DFT results

Q: What does DFT (PBEsol) give for monoclinic ordered Ta₀.₅Nb₀.₅SbO₅ (Pm) (biaxially strained by -0.75% in the (100) plane)?
A: The longest center-to-vertex distance in the O coordination polyhedron is 2.199 Å and the strain along the (100) plane normal is 0.454 %.

Q: What does DFT (PBEsol) give for HfMoO5 (Pmn21) (at 2 GPa)?
A: The longest center-to-vertex distance in the O coordination polyhedron is 2.029 Å and the relative volume change is -1.239 %.

Task: estimate the DFT (PBE) result for monoclinic MgZn₅O₆ (Cm) (biaxially strained by +1.6% in the (001) plane).
Answer: longest center-to-vertex distance in the O coordination polyhedron 2.028 Å and strain along the (001) plane normal -1.788 %

Task: estimate the DFT (PBEsol) result for monoclinic Cd₃In₂GeO₈ (Cm) (biaxially strained by -0.5% in the (001) plane).
Answer: longest center-to-vertex distance in the O coordination polyhedron 2.251 Å and strain along the (001) plane normal 0.791 %

Q: What does DFT (PBE) give for monoclinic Cu₃In₂AlO₆ (C2/m) (remark: doubtful: the result may have an error that comes from the set-up or the analysis)?
A: The longest center-to-vertex distance in the O coordination polyhedron is 2.201 Å.

Q: What does DFT (PBE) give for orthorhombic NbZr₂O₆ (Immm) (biaxially strained by -0.8% in the (001) plane)?
A: The longest center-to-vertex distance in the O coordination polyhedron is 2.570 Å and the strain along the (001) plane normal is 0.786 %.

Q: What does DFT (PBEsol) give for monoclinic Bi₄NO₄Br (C2/m) (uniaxial strain ε = -1.5% along [010])?
A: The longest center-to-vertex distance in the O coordination polyhedron is 2.465 Å and the avg. transverse strain εT is 0.488 %.

Q: What does DFT (PBE) give for WCrO4 (Cmmm) (+1.5% uniaxial strain along [001])?
A: The longest center-to-vertex distance in the O coordination polyhedron is 2.019 Å and the avg. transverse strain εT is -0.439 %.

Q: What does DFT (PBEsol) give for monoclinic GeSi₂O₆ (C2) (ε_biax = +3% in the (001) plane, all other strains zero) (remark: doubtful)?
A: The longest center-to-vertex distance in the O coordination polyhedron is 1.760 Å.

Q: What does DFT (PBE) give for monoclinic Sc₂TiSiO₇ (Cm) (biaxially strained by -1.2% in the (001) plane)?
A: The longest center-to-vertex distance in the O coordination polyhedron is 2.106 Å and the strain along the (001) plane normal is 1.251 %.

Q: What does DFT (PBEsol) give for orthorhombic Ti₂NbVO₈ (Pmmm)?
A: The longest center-to-vertex distance in the O coordination polyhedron is 1.997 Å.

Q: What does DFT (r2SCAN) give for orthorhombic AgCu₃O₂ (Cmce)?
A: The longest center-to-vertex distance in the O coordination polyhedron is 1.825 Å.

Task: estimate the DFT (PBE) result for monoclinic GaAlO₃ (Cm) (biaxially strained by -2% in the (100) plane).
Answer: longest center-to-vertex distance in the O coordination polyhedron 2.076 Å and strain along the (100) plane normal 2.292 %

Q: What does DFT (PBEsol) give for Sn2GeSiO8 (P2/m) (+1.5% biaxial strain in the (001) plane)?
A: The longest center-to-vertex distance in the O coordination polyhedron is 2.284 Å and the strain along the (001) plane normal is -1.717 %.

Task: estimate the DFT (PBE) result for orthorhombic Ba₃ZrTi₂O₉ (Cmmm) (uniaxial strain ε = -1.5% along [100]).
Answer: longest center-to-vertex distance in the O coordination polyhedron 2.110 Å and avg. transverse strain εT 0.361 %

Q: What does DFT (PBE) give for Ba2ScTaO6 (Amm2) (+1% uniaxial strain along [010])?
A: The longest center-to-vertex distance in the O coordination polyhedron is 2.232 Å and the avg. transverse strain εT is -0.187 %.

Task: estimate the rev-vdW-DF2 result for monoclinic ordered W₀.₅Mo₀.₅O₃ (P2₁/m) (biaxially strained by -1.5% in the (001) plane).
Answer: longest center-to-vertex distance in the O coordination polyhedron 1.969 Å and strain along the (001) plane normal 2.549 %

Task: estimate the DFT (PBEsol) result for monoclinic Na₆BiSbO₈ (P2) (biaxially strained by -1.5% in the (100) plane).
Answer: longest center-to-vertex distance in the O coordination polyhedron 2.483 Å and strain along the (100) plane normal 0.767 %

Q: What does DFT (PBEsol) give for monoclinic HfO₂ (P2₁/c) (biaxially strained by -2.4% in the (001) plane)?
A: The longest center-to-vertex distance in the O coordination polyhedron is 2.243 Å and the strain along the (001) plane normal is 2.439 %.

Task: estimate the DFT (PBEsol) result for orthorhombic SrZrO₃ (Pnma) (biaxially strained by +1.5% in the (001) plane).
Answer: longest center-to-vertex distance in the O coordination polyhedron 2.116 Å and strain along the (001) plane normal -1.234 %

Task: estimate the DFT (PBEsol) result for Ge2N2O (Cmc21) (-1.2% biaxial strain in the (100) plane).
Answer: longest center-to-vertex distance in the O coordination polyhedron 1.782 Å and strain along the (100) plane normal 0.483 %

Q: What does DFT (PBE) give for Li2MnNbO4 (Imma) (+0.75% biaxial strain in the (010) plane)?
A: The longest center-to-vertex distance in the O coordination polyhedron is 2.283 Å and the strain along the (010) plane normal is -0.515 %.

Q: What does DFT (PBEsol) give for WIr3O8 (C2/m) (+1.5% biaxial strain in the (100) plane)?
A: The longest center-to-vertex distance in the O coordination polyhedron is 2.050 Å.

Task: estimate the DFT (PBEsol) result for monoclinic ordered Hf₀.₅Ti₀.₅GeO₄ (Pm) (uniaxial strain ε = +1.6% along [010]).
Answer: longest center-to-vertex distance in the O coordination polyhedron 2.402 Å

Task: estimate the DFT (PBE) result for orthorhombic ordered W₀.₇₅Mo₀.₂₅O₃ (Pmm2) (uniaxial strain ε = +1.6% along [010]).
Answer: longest center-to-vertex distance in the O coordination polyhedron 1.919 Å and avg. transverse strain εT -0.617 %

Q: What does DFT (PBEsol) give for monoclinic ordered Hf₁.₅Zr₁.₅O (C2) (biaxially strained by -1% in the (001) plane)?
A: The longest center-to-vertex distance in the O coordination polyhedron is 2.254 Å and the strain along the (001) plane normal is 0.798 %.

Q: What does DFT (r2SCAN) give for orthorhombic ordered Nb₀.₇₅Ta₀.₂₅O₂ (C222) (P = 16 GPa)?
A: The longest center-to-vertex distance in the O coordination polyhedron is 2.169 Å and the relative volume change is -7.761 %.

Q: What does DFT (PBEsol) give for Li4InVO6 (Cm) (-0.5% biaxial strain in the (001) plane)?
A: The longest center-to-vertex distance in the O coordination polyhedron is 1.964 Å and the strain along the (001) plane normal is 0.552 %.

Q: What does DFT (PBEsol) give for orthorhombic ordered Hf₀.₂₅Ti₀.₇₅O₂ (Cmmm) (biaxially strained by -0.75% in the (010) plane)?
A: The longest center-to-vertex distance in the O coordination polyhedron is 2.061 Å and the strain along the (010) plane normal is 0.251 %.

Task: estimate the DFT (PBEsol) result for orthorhombic Fe₂GaO₄ (Imma) (biaxially strained by -1% in the (100) plane).
Answer: longest center-to-vertex distance in the O coordination polyhedron 2.035 Å and strain along the (100) plane normal 1.164 %

Q: What does DFT (PBE) give for TaNbO5 (Pmm2) (+1% biaxial strain in the (001) plane)?
A: The longest center-to-vertex distance in the O coordination polyhedron is 2.109 Å and the strain along the (001) plane normal is -0.674 %.

Task: estimate the DFT (PBE) result for orthorhombic KNbO₃ (uniaxial strain ε = -2% along [100]).
Answer: longest center-to-vertex distance in the O coordination polyhedron 1.977 Å and avg. transverse strain εT 1.031 %